* 4H-CSi, platinum at the carbon position, polytype 4H, quasicubic carbon lattice site, 1×10^20 charge-neutral defects per cm³: PBEsol (partly with r2SCAN force constants) + T-matrix and Boltzmann transport (remark: the same calculation in r2SCAN missed its lab check; from a small supercell, whose images affect the defect strongly) ⟨τ$_{ph}$-def⁻¹⟩ at 2 THz 12 ns⁻¹, ⟨τ$_{ph}$-def⁻¹⟩ at 3 THz 1100 ns⁻¹, ⟨τ$_{ph}$-def⁻¹⟩ at 4 THz 140 ns⁻¹, ⟨τ$_{ph}$-def⁻¹⟩ at 6 THz 78 ns⁻¹, ⟨τ$_{ph}$-def⁻¹⟩ at 8 THz 120 ns⁻¹, ⟨τ$_{ph}$-def⁻¹⟩ at 12 THz 150 ns⁻¹
* alpha-Ga2O3 (space group R-3c), vacancy on O's site, charge +2, no free-carrier scattering, 1e20 defects/cm³: PBEsol (partly with r2SCAN force constants) + T-matrix and Boltzmann transport (remark: the same calculation in r2SCAN missed its lab check on dopants that give free carriers; the defect's scattering is probably a little low; the change in the bonds probably reaches beyond the atoms calculated; a lower structure may have been missed; this charge state may not be the stable one) ⟨τ$_{ph}$-def⁻¹⟩ at 1.5 THz 4.2 ns⁻¹, ⟨τ$_{ph}$-def⁻¹⟩ at 2 THz 14 ns⁻¹, ⟨τ$_{ph}$-def⁻¹⟩ at 3 THz 68 ns⁻¹, ⟨τ$_{ph}$-def⁻¹⟩ at 4 THz 75 ns⁻¹, ⟨τ$_{ph}$-def⁻¹⟩ at 6 THz 66 ns⁻¹, ⟨τ$_{ph}$-def⁻¹⟩ at 8 THz 130 ns⁻¹